DFT results

MgHgTe2 in P3m1, Li substituting for Mg, 1 in 9 / LAK (remark: doubtful: it includes the strain energy of another functional's geometry) / substitutional energy: 0.73 eV
SnAuMg4 in R-3m, no. 166, Mn-for-Mg substitution (Mn_Mg) (10-fold site), substitution level 1/16 / MACE-MPA-0 (machine-learned potential) / substitutional energy: 1.20 eV
chalcopyrite InAgSe2, Si-for-In substitution (Si_In), substitution level 1/10 / LAK (remark: doubtful: it includes the strain energy of another functional's geometry) / substitutional energy: 2.16 eV
rhombohedral BiFeO3 in R3c, Ga substituting for Fe, 1 in 8 / r²SCAN / substitutional energy: -0.73 eV
Pt6Ba2BGe in R-3m, no. 166, O-for-B substitution (O_B), substitution level 1/4 / HSE (remark: doubtful) / substitutional energy: 0.44 eV
ZnRuBa2N in P4/mmm, no. 123, O-for-N substitution (O_N), substitution level 1/6 / GGA-PBEsol / substitutional energy: -2.39 eV
CdBeSe2 in Pna2_1, no. 33, Bi-for-Se substitution (Bi_Se) (site 1 of 2), substitution level 1/16 / GGA-PBEsol / substitutional energy: 3.16 eV
Mn2YPN in Cmcm, no. 63, Lu-for-Y substitution (Lu_Y), substitution level 1/6 / HSE (remark: doubtful: it includes the strain energy of another functional's geometry) / substitutional energy: 0.34 eV